Calculated properties

| Crystal | Space group | System | Functional | E_vac − E_CBM [eV] |
|---|---|---|---|---|
| GeSiN2O(100) slab | #4 | film 19.3 angstroms in thickness | DFT (PBE) | 3.82 |